Calculated properties

triclinic Mn$_{11}$Cu$_7$O$_{24}$ (space group P1) was studied in r²SCAN+U, where its Mn–O nearest-neighbor distance equals 1.89 angstrom and its Cu–O nearest-neighbor distance equals 1.94 angstrom. Within DFT-r2SCAN, Cu5Ag2 (space group C2/m) is found to have a smallest copper–copper separation d$_{min}$ of 2.47 angstrom and a Cu–Ag nearest-neighbor distance of 2.67 angstrom. Y3NiIr (space group C2/m) was studied in DFT-r2SCAN, where its smallest nickel–nickel separation d$_{min}$ equals 2.45 angstrom, its Ni–Ir nearest-neighbor distance equals 2.66 angstrom, its Y–Ir nearest-neighbor distance equals 2.78 angstrom and its Y–Ni nearest-neighbor distance equals 2.80 angstrom. triclinic AuS$_3$Br (space group P1) was studied in r²SCAN+rVV10, where its smallest sulfur–sulfur separation d$_{min}$ equals 2.00 angstrom, its Au–S nearest-neighbor distance equals 2.26 angstrom and its Au–Br nearest-neighbor distance equals 2.42 angstrom. Within r²SCAN+rVV10, Ba2MgScSe5 (space group Cmc21) is found to have a Mg–Se nearest-neighbor distance of 2.50 angstrom, a Sc–Se nearest-neighbor distance of 2.63 angstrom and a Ba–Se nearest-neighbor distance of 3.19 angstrom. Within DFT-r2SCAN, Cu3GeO4 (space group Pmn21) is found to have a Ge–O nearest-neighbor distance of 1.75 angstrom and a Cu–O nearest-neighbor distance of 1.90 angstrom. Within r²SCAN+U, SrBi4Fe5O15 (space group P1) is found to have a Fe–O nearest-neighbor distance of 1.84 angstrom, a Bi–O nearest-neighbor distance of 2.17 angstrom and a Sr–O nearest-neighbor distance of 2.54 angstrom. Within DFT-r2SCAN, Ta3MoZn8 (space group P3m1) is found to have a smallest zinc–zinc separation d$_{min}$ of 2.40 angstrom, a Ta–Zn nearest-neighbor distance of 2.87 angstrom and a Mo–Zn nearest-neighbor distance of 2.88 angstrom. Within DFT-r2SCAN, LaGa2Sn2 (space group Cmcm) is found to have a smallest gallium–gallium separation d$_{min}$ of 2.64 angstrom, a Ga–Sn nearest-neighbor distance of 2.96 angstrom, a La–Ga nearest-neighbor distance of 3.21 angstrom and a smallest tin–tin separation d$_{min}$ of 3.34 angstrom. Within DFT-r2SCAN, orthorhombic Pt$_3$BaAs (space group Cmcm) is found to have a Pt–As nearest-neighbor distance of 2.42 angstrom and a Ba–Pt nearest-neighbor distance of 3.07 angstrom. monoclinic RaCsPSe$_4$ (space group P2$_1$/m) was studied in r²SCAN+rVV10, where its P–Se nearest-neighbor distance equals 2.19 angstrom, its Ra–Se nearest-neighbor distance equals 3.33 angstrom and its Cs–Se nearest-neighbor distance equals 3.68 angstrom. BaCaCdCl6 (space group P-31c) was studied in r²SCAN+rVV10, where its Cd–Cl nearest-neighbor distance equals 2.63 angstrom, its Ca–Cl nearest-neighbor distance equals 2.72 angstrom and its Ba–Cl nearest-neighbor distance equals 3.07 angstrom.